DFT results

r2SCAN+rVV10 gives an O atom (bonded to C and Al, and to Zr of the surface) of intact adsorbed AlMe2(OiPr) on bare monoclinic ZrO2(-111) (coverage 0.75 per nm²) a bond length O-C of 1.44 Å, a bond length O-Al of 1.83 Å, a bond length O-Zr (to the surface) of 2.18 Å and a height above the adsorbate-free surface's top heavy atom of 0.9 Å.
r²SCAN gives an O atom (bonded to 2 Ga and 1 Zn; 3.86 Å from the defect) at an O vacancy holding one H (charge -1; as H on metal; the missing O was bonded to 1 In and 2 Zn; nearest metals Zn at 1.7 Å, Zn at 1.9 Å, In at 2.3 Å, Ga at 3.3 Å and Ga at 3.7 Å) in amorphous multicomponent oxide with In, Ga and Zn cations in a mole ratio of 1:2:1 (remark: such values missed their lab check; a learned potential made the glass; metals trap two of the electrons, and in HSE06 such forms are almost never as stable as charge +1) a quadrupole coupling C_Q of ¹⁷O of 5.58 MHz and a field-gradient asymmetry η of 0.73.